Calculated properties

| Compound | Case | Method | Remark | Result |
|---|---|---|---|---|
| low-density amorphous InGaZnO4 (5.24 g/cm³) | In atom (bonded to 5 O; 2.57 Å from the defect) at interstitial H (charge +1; as a hydroxyl; nearest metals Ga at 2.4 Å, In at 2.6 Å, Zn at 3.2 Å, Zn at 3.4 Å and Ga at 3.8 Å) | LAK on r2SCAN geometries | such values missed their lab check, which had only other elements; a learned potential made the glass; the structure isn't a minimum in HSE06 | C_Q(¹¹⁵In) 94 MHz |
| solid Cu(C14H28N3OS)2 (C14H28N3OS has SMILES CC(C)N(C(=O)N=C([S-])N(C(C)C)C(C)C)C(C)C) | molecular solid crystallizing in P-1, primitive cell containing 1 formula unit | PBE0-D4//rev-vdW-DF2 | the same calculation in rev-vdW-DF2 missed its lab check on differences between like compounds | static sublimation energy without vibrational contributions 174.3 kJ/mol; subl. enthalpy (298 K) 171.8 kJ/mol; ΔE_disp (D4 part of the static sublimation energy) 197.4 kJ/mol |
| 4H-SiC(0001), with one OH on each top Si atom | 0.98 nm² cell | HSE06//r2SCAN+rVV10 | on the hexagonally stacked one of this polytype's two terraces | vacuum-referenced VBM of the slab's upper half -6.44 eV; CBM of the slab's upper half vs. vacuum -2.91 eV |
| a regular Si-O bond near the interface of amorphous SiO2 on amorphous InGaZnO4 (model 2) | 0.8 Å into the amorphous SiO2 from interface 2, total charge 0, reaction: Si-O + H2 → Si-H + H-O | r2SCAN + transition-state theory with a kT/h prefactor | one path at one site in one model; more than one step, with one saddle converged; not checked against measurements | log10 of the forward rate constant (s⁻¹) from the ZPE-corrected barrier at 125 °C -9.8; log10 of the forward rate constant (s⁻¹) from the ZPE-corrected barrier at 400 °C -0.3; log10 of the reverse-reaction rate per second with zero-point vibrational energy correction, 125 °C 10.5; log10 of the reverse-reaction rate per second with zero-point vibrational energy correction, 400 °C 11.7 |
| gaseous Si(SiMe3)F3 | name: trifluoro(trimethylsilyl)silane | binary-encounter-Bethe (BEB) theory on Hartree-Fock orbitals with an ωB97M-V threshold | not checked against measurements | maximum total electron ionization cross section σ_max 15.9 Å²; incident electron energy at maximum ionization cross section 84 eV |
| amorphous In-Ga-Zn-O (In:Ga:Zn = 1:2:1) | H atom (neighbours Ga at 1.64 Å (which has 3 O), Ga at 1.83 Å (4 O); nearest O at 2.60 and 2.64 Å) at an O vacancy holding one H (charge 0; as H on metal; the missing O was bonded to 1 In and 2 Ga; nearest metals Ga at 1.9 Å, Ga at 1.9 Å, Zn at 3.0 Å, Ga at 3.1 Å and Ga at 3.2 Å) | LAK on r2SCAN geometries | not checked against measurements; a learned potential made the glass; this form is never the stable one in HSE06 | isotropic ¹H HFCC 6.7 MHz; principal hyperfine parameter Aii of ¹H (smallest in magnitude) 6.0 MHz; principal ¹H hyperfine coupling constant of intermediate magnitude 6.2 MHz; strongest principal hyperfine coupling to the hydrogen-1 nucleus 7.9 MHz |
| O vacancy with one H inside, in amorphous InGaO (cation ratio In:Ga = 1:2) | average of 4 sites, each surrounded by 2 In + 1 Ga | hybrid DFT (HSE06) | a learned potential made the glass; not checked against measurements; leaves out levels buried in the valence band; some of its traps are shallow in r2SCAN, and may ionise in a larger cell | filled Kohn-Sham defect level relative to the conduction band minimum, charge -1 -1.18 eV |
| aqueous-phase attack of the H2PO4⁻ ion that cleaves the Si–N bond of SiF3-N(SiH3)2 (a cluster representing silicon nitride) | 3 additional explicit water molecules, 1 M etchant, associative mechanism | ωB97M-V/SMD//B3LYP-D4 | this method missed its lab check; another path, with a much lower barrier, may be taken instead; ωB97M-V's Si-N barriers are far below those from measured etch rates | ΔG‡ at 25 °C (maximum rise in G from the reactants or any prior minimum) 34.1 kJ/mol; log10 of the pseudo-first-order Eyring rate constant per bond in s⁻¹ at 25 °C and 1 mol/L etchant 6.8; log_10 of the per-bond second-order Eyring rate constant (M⁻¹ s⁻¹) at 25 °C in the dilute limit 6.8 |